crystal; space group; system; theory; remark; anisotropic component (A∥ − A_iso)/2 of the ⁹¹Zr hyperfine tensor [MHz]
m-ZrO₂; -; Zr-site Sr next to O-site C (SrZr–CO), charge -1, spin 1/2, on the O site with 3 Zr at a mean 2.09 Å, about C1 symmetry, nucleus: Zr with 6 O at 2.04 to 2.32 Å and 1 C at 2.27 Å, 2.27 Å from the atom with the most spin; DD-PBE0 on HSE06 geometries; the isotropic part lacks core polarization; -1.25
HfZrO₄; Pc; Hf-site Ta next to Hf-site La (TaHf–LaHf), polar orthorhombic phase, Hf and Zr in alternate (001) planes, charge -1, spin 1/2, about C1 symmetry, nucleus: Zr with 7 O at 2.04 to 2.26 Å, 3.45 Å from the atom with the most spin; r2SCAN on HSE06 geometries; "hardly checked against measurements for such a metal; the isotropic part lacks core polarization; in a test radical the isotropic part was over 25% off the all-electron value"; -0.63